Calculated properties

## Sb in place of one Si atom 2.5 Å below the Si-terminated tetragonal MoSi2(112) surface
RPBE on rescaled rev-vdW-DF2 geometries results
remark: the same calculation in rev-vdW-DF2 missed its lab check on pure metals
substitution energy (Sb taken from gaseous SbH3 minus 3/2 H2, Si returned to solid Si): 1.11 eV
segregation energy (from the like site 4.4 Å deep, negative if this site is favored): 0.28 eV

## Rh(111) slab with a single Zn-for-Rh substitution at 2.2 Å depth
BEEF-vdW on rescaled rev-vdW-DF2 geometries results
remark: the same calculation in rev-vdW-DF2 missed its lab check on pure metals
substitution energy (Zn taken from solid Zn, Rh returned to solid Rh): -0.63 eV
segregation energy (from the like site 4.3 Å deep, negative if this site is favored): -0.30 eV

## substitutional I at the Si site 5.0 Å below the Ni/Si-terminated NiSi(010) surface, indices refer to a cell with b < a < c
RPBE on rescaled rev-vdW-DF2 geometries results
remark: the same calculation in rev-vdW-DF2 missed its lab check on pure metals
substitution energy (I taken from gaseous HI minus ½ H2, Si returned to solid Si): 4.04 eV

## C in place of one Si atom in the top plane of the Si-terminated C54-TiSi2(111) surface, axes a < b < c, C relaxes off the site
BEEF-vdW on rescaled rev-vdW-DF2 geometries results
remark: the same calculation in rev-vdW-DF2 missed its lab check on pure metals; the clean surface is partly reconstructed
substitution energy (C taken from gaseous CH4 minus 2 H2, Si returned to solid Si): 2.28 eV
segregation energy (from the like site 4.4 Å deep, negative if this site is favored): -1.72 eV

## Ru(0001) slab with a single Si-for-Ru substitution at 2.1 Å depth
RPBE on rescaled rev-vdW-DF2 geometries results
remark: the same calculation in rev-vdW-DF2 missed its lab check on pure metals
substitution energy (Si taken from solid Si, Ru returned to solid Ru): -0.66 eV
segregation energy (from the like site 4.2 Å deep, negative if this site is favored): -0.32 eV